Simulation summary

When Br3CdI3Sn2 in Cm, no. 8 is calculated with DFT-LDA (remark: doubtful: it includes the strain energy of another functional's geometry), the E_f is -0.91 eV per atom. When AlPS3Se in P1, no. 1 is calculated with optB88-vdW, the E_f is -0.65 eV per atom. When In4O8Sn in C2/m, no. 12 is calculated with r2SCAN+rVV10, the E_f is -1.81 eV per atom. When ordered Hf0.25Ti0.75C in Cmmm, no. 65 is calculated with PET-OMat-S (machine-learned potential), the E_f is -0.86 eV per atom. When Ge3STe2 in Cm is calculated with PET-OMat-S (machine-learned potential), the E_f is -0.12 eV per atom. When NSiTiW in Pmm2, no. 25 is calculated with GGA-PBEsol, the E_f is -0.56 eV per atom. When In3Sn2 in P-3m1, no. 164 is calculated with r2SCAN+SOC, the E_f is 0.04 eV per atom. When ordered ZrGa0.5Al1.5 in R-3m, no. 166 is calculated with HSE, the E_f is -0.62 eV per atom. When Au5AgZn in P4/mmm is calculated with PBEsol+D3(BJ) (remark: doubtful: it includes the strain energy of another functional's geometry), the E_f is -0.01 eV per atom. We ran r2SCAN+D3(BJ)-ATM on AlB2Rh2 in I4/mmm, no. 139 and found that its E_f is -0.48 eV per atom. When CdCu2In2Se5 in Cm, no. 8 is calculated with MACE-MPA-0+D3(BJ) (machine-learned potential), the E_f is -0.43 eV per atom. When pseudocubic Si3P4 in P-43m is calculated with DFT-LDA (remark: doubtful: it includes the strain energy of another functional's geometry), the E_f is -0.12 eV per atom. When CY5 in R-3m, no. 166 is calculated with r2SCAN+SOC (remark: doubtful: it includes the strain energy of another functional's geometry), the E_f is -0.20 eV per atom. When AlAs2Ga2Sb in Cm, no. 8 is calculated with MS-PBEl (remark: doubtful: it includes the strain energy of another functional's geometry), the E_f is -0.32 eV per atom. When Ba3N2OZn in P4/mmm, no. 123 is calculated with WC (remark: doubtful: it includes the strain energy of another functional's geometry), the E_f is -1.07 eV per atom. We ran MS0 on KInCl3 in R3 and found that its E_f is -1.51 eV per atom.